Crystal	Space group	Method	Calculated band gap Eg [eV]
In4GaBAl2Sb8	Cm	PBE	0.00